Simulation summary

Mg on Hf's site next to Sc on Hf's site in monoclinic HfO2 [P21/c] (charge 0, spin 1/2, about C1 symmetry, nucleus: Mg with 7 O at 2.00 to 2.44 Å, part of the defect, 2.44 Å from the atom with the most spin) was studied in DD-PBE0 on HSE06 geometries (remark: the sign means little, as η is near 1), where its e²qQ/h for ²⁵Mg equals 3.79 MHz.
Within RPBE on r²SCAN geometries, an In atom occupying a N lattice site in hexagonal niobium nitride (NbN) [P-6m2] (element-rich limits at μ_i = μ_i(pure element) or where a vacancy formation energy reaches zero, other compounds neglected) (remark: not checked against measurements) is found to have a solution energy of In under Nb-rich conditions, relative to bulk In of 9.66 eV and a solution energy of In under N-rich conditions, relative to bulk In of 11.57 eV.
Within ωB97X-D3(BJ), the gas-phase protolysis Cu(dmap)2 + (CH3)2NNH2 → Cu(CH3N(CH3)NH)(dmap) + Hdmap (Hdmap: 1-dimethylamino-2-propanol, dmap: 1-dimethylamino-2-propoxide) is found to have a reaction entropy ΔS_r (298 K, 1 bar) of 36.6 J/(mol K) and a zero-point vibrational energy contribution to the heat of reaction of -5.3 kJ mol⁻¹.
A surface Ga atom (bonded to 3 O, and to S of the adsorbate; level with the adsorbate-free surface's top heavy atom; one of 2 alike) beside reacted H2S (split into SH (on Ga) and H (on O)) on adsorbate-free β-Ga2O3(010) (adsorbate coverage of 0.73 per nm²) was studied in r²SCAN+rVV10 (remark: the surface is metastable, as it has a lower form; other products may be lower), where its min. Ga-O bond distance equals 1.77 Å, its longest Ga–O bond equals 1.87 Å and its substrate–adsorbate bond distance d(Ga–S) equals 2.34 Å.
Within rev-vdW-DF2, H2 on δ-Ni2Si(100) in the b < a < c setting, Ni-terminated, precovered with SiCl (5.7 nm⁻²) (supercell area of 1.05 nm²) is found to have a q_Bader(ads) of 0.00 e, a work-function difference between the surface with and without the adsorbate of -0.07 eV and a highest-frequency harmonic mode of the adsorbate of 2944 1/cm.
Within r2SCAN meta-GGA, InP (F-43m) with Hg on 1.56% of the In sites (3.1×10²⁰ cm⁻³) (periodic array of neutral dopants, at the undoped r2SCAN+rVV10 lattice, no spin-orbit coupling) (remark: not checked against measurements) is found to have a hole Fermi energy E_v − E_F of the undoped host at equal hole density in the rigid-band approximation of 0.112 eV and an electronic density of states at E_F from the undoped band structure, held rigid with the same number of valence band holes of 4.2e+21 per eV per cm³.
Within HSE06 hybrid DFT, a Ga atom (bonded to 1 O at 1.85 Å and 2 N at 1.90 to 1.91 Å; 2.3 Å from the defect's centre; 0.6 Å into the GaN from the interface at the Ga face (0001) of GaN) at an N vacancy with added F (charge +2; 1.3 Å into the GaN from the interface at the Ga face (0001) of GaN) in a stack of Al2O3 on GaN(0001) (remark: one small model of the interface; the glass has partly ordered) is found to have an IAO atomic charge of gallium in the electronic ground state of 1.03 e.
Within HSE06-D3(BJ)//r²SCAN+rVV10, the etch step Br2(g) → Br (on a further Ge and a further Ge) + Br (on the site's own Ge), with the surface's Ge-Ge parted, and Ge-F formed (the first reaction of Br2 near the Ge-Ge back bond of (*Ge)2GeF2; once the site has reacted with 1 F2) on Ge(100)-(2×1):F with one F per dimer atom (cell area 1.28 nm²) (remark: its k-points omit Γ, so the gap may be too wide) is found to have a calculated pre-reaction bandgap of the thin slab with surface states of 1.75 eV, a vacuum-referenced highest occupied eigenvalue of the slab prior to the step of -7.62 eV, an E_LUMO − E_vac of the slab before reaction of -5.87 eV, a calculated electronic band gap of the thin slab in the transition structure, with surface states included of 1.23 eV and a calculated band gap of the thin slab with adsorbed products, including surface states of 1.68 eV.